DFT results

r2SCAN with HSE06 band edges run on α-quartz GeO2, ruthenium interstitial (remark: a lower state may be missing; less sure for a partly filled d or f shell; an unsure finite-size correction; the host's gap may be too narrow) finished: transition level ε(3+/2+) measured from the VBM = 2.29 eV, transition level ε(3+/2+) measured down from the CBM = 3.19 eV, transition level ε(2+/1+) measured from the VBM = 3.22 eV, transition level ε(2+/1+) measured down from the CBM = 2.26 eV
DD-r2SCAN run on β-Si3N4, substitutional arsenic on the silicon site, ground-state configuration in each charge state (remark: not checked against measurements) finished: transition level ε(1−/3−) measured from the VBM = 5.53 eV, pressure coefficient of the (-1/-3) transition level relative to the valence band maximum = 14 meV/GPa, rate of change with pressure of EC − ET for the (-1/-3) level = 0 meV/GPa
r2SCAN+rVV10 run on Sn on B's site beside Cl on N's site in free-standing monolayer h-BN (remark: such values missed their lab check) finished: transition level ε(1+/0) measured from the VBM = 0.70 eV, charge-state transition energy E(+1/0) on the absolute vacuum scale = -5.35 eV, transition level ε(0/1−) measured from the VBM = 3.06 eV, charge-state transition energy E(0/-1) on the absolute vacuum scale = -2.98 eV
r2SCAN+rVV10 run on W-site In in free-standing 2H-WS2 single layer (remark: such values missed their lab check) finished: transition level ε(1+/0) measured from the VBM = 0.05 eV, transition level ε(1+/0) measured down from the CBM = 1.93 eV, charge-state transition energy E(+1/0) on the absolute vacuum scale = -5.91 eV, transition level ε(0/1−) measured from the VBM = 1.18 eV, transition level ε(0/1−) measured down from the CBM = 0.79 eV, charge-state transition energy E(0/-1) on the absolute vacuum scale = -4.77 eV
DD-r2SCAN run on 4H-SiC [P63mc], interstitial N next to interstitial O, in its lowest form at each charge (remark: not checked against measurements) finished: transition level ε(1+/1−) measured from the VBM = 1.73 eV, pressure coefficient of the (+1/-1) transition level relative to the valence band maximum = -2 meV/GPa, rate of change with pressure of EC − ET for the (+1/-1) level = 5 meV/GPa
r2SCAN with HSE06 band edges run on α-Ga2O3 [R-3c], interstitial Mo (remark: a lower state may be missing; less sure for a partly filled d or f shell; an unsure finite-size correction; the host's gap may be too narrow; the guest may have taken a host atom's site) finished: transition level ε(3+/2+) measured from the VBM = 3.47 eV, transition level ε(3+/2+) measured down from the CBM = 1.17 eV
rev-vdW-DF2 run on lone O adatom on free-standing phosphorene-like (puckered) monolayer SnS (remark: an unsure charge correction; such values missed their lab check) finished: transition level ε(2+/0) measured from the VBM = -0.29 eV, transition level ε(2+/0) measured down from the CBM = 1.80 eV, charge-state transition energy E(+2/0) on the absolute vacuum scale = -5.08 eV
DFT-HSE06 run on HfZrO4 [Pc], W on Hf's site next to interstitial H, an ordered alloy, in its lowest form at each charge (remark: not checked against measurements) finished: transition level ε(0/1−) measured from the VBM = 4.16 eV, pressure coefficient of the (0/-1) transition level relative to the valence band maximum = 32 meV/GPa, rate of change with pressure of EC − ET for the (0/-1) level = -22 meV/GPa
G₀W₀@r2SCAN + r2SCAN relaxation energies run on cubic diamond (C), silicon interstitial (remark: a lower state may be missing; not converged with the cell's size; a charge may not be stable; the host's gap may be too narrow; not checked against measurements) finished: transition level ε(1−/2−) measured from the VBM = 5.67 eV
G₀W₀@r2SCAN + r2SCAN relaxation energies run on rhombohedral AlF3, substitutional silicon on the aluminum site (remark: the host's gap may be too narrow; not converged with the cell's size; not checked against measurements) finished: transition level ε(1+/1−) measured from the VBM = 10.91 eV
DD-r2SCAN run on rutile SnO2 [P4_2/mnm], substitutional titanium on the tin site, ground-state configuration in each charge state (remark: not checked against measurements) finished: transition level ε(1+/0) measured from the VBM = 0.87 eV, pressure coefficient of the (+1/0) transition level relative to the valence band maximum = -10 meV/GPa, rate of change with pressure of EC − ET for the (+1/0) level = 64 meV/GPa
DFT-HSE06 run on CuAu-ordered Ga0.5Al0.5As [P-4m2], substitutional fluorine on the arsenic site, atomically ordered alloy finished: transition level ε(2+/0) measured from the VBM = 0.72 eV, transition level ε(2+/0) measured down from the CBM = 1.12 eV, transition level ε(0/2−) measured from the VBM = 1.52 eV, transition level ε(0/2−) measured down from the CBM = 0.32 eV